{"formula": "Ti3SiC2", "sg": "#194", "case": "H_i migration", "xc": "PBEsol on rescaled r2SCAN geometries", "remark": "not checked against measurements", "diffusion barrier in the (001) plane without zero-point correction [eV]": 0.35, "ZPE-corrected (001) in-plane migration barrier (ZPE from r2SCAN) [eV]": 0.35}
{"formula": "Ti2AlC", "sg": "P63/mmc", "case": "Ar migration by the interstitial mechanism, on the way Ar takes a site of Al and pushes that atom out", "xc": "PBEsol on rescaled r2SCAN geometries", "remark": "not checked against measurements; one hop wasn't confirmed by a DFT saddle, so a barrier may be higher; a lower path may have been missed", "diffusion barrier in the (001) plane without zero-point correction [eV]": 0.68, "ZPE-corrected (001) in-plane migration barrier (ZPE from r2SCAN) [eV]": 0.66}
{"formula": "Al3Ti", "sg": "#139", "case": "S_i migration", "xc": "PBEsol on rescaled r2SCAN geometries", "remark": "not checked against measurements", "diffusion barrier in the (001) plane without zero-point correction [eV]": 0.77, "ZPE-corrected (001) in-plane migration barrier (ZPE from r2SCAN) [eV]": 0.73}
{"formula": "Nb2N", "sg": "#162", "case": "Cl_i migration, stable configuration: substitutional Cl on the N sublattice plus the ejected N atom", "xc": "RPBE on rescaled r2SCAN geometries", "remark": "not checked against measurements; the lowest interstitial has a host atom off its site, which may take a high barrier to reach; in the undisturbed crystal it would dissolve less, bind to vacancies more strongly and perhaps move faster; the small cell strains the saddle, raising its energy; reaching this path from the most stable site may cost more", "diffusion barrier in the (001) plane without zero-point correction [eV]": 1.00, "ZPE-corrected (001) in-plane migration barrier (ZPE from r2SCAN) [eV]": 0.98}